Simulation summary

Cs2SnZn2Te4 [C2/m, no. 12], (010) surface, film 6.7 angstroms in thickness; vdW-DF3-opt1; ionization potential: 3.2 eV
Hf2Pt2S3Se5, atomically thin sheet; HSE06 hybrid DFT (remark: doubtful); ionization potential: 6.1 eV